{"formula": "Al₂TeSBr₂", "sg": "P1̄, No. 2", "xc": "optB88-vdW", "volume [Å³/atom]": 30}
{"formula": "TaW₅Ti₂", "sg": "I4/mmm, No. 139", "xc": "DFT (r2SCAN)", "resistivity from phonons at 300 K (in the basal plane) [μΩ cm]": 12.85, "resistivity from phonons at 300 K (along c) [μΩ cm]": 12.69, "electron-phonon coupling constant λ": 0.647, "electrons' mean free path at 300 K [nm]": 5.017}